Simulation summary

## rock-salt magnesium sulphide [Fm-3m]
GW (G0W0 from r2SCAN) results
theoretical electronic band gap: 4.8 eV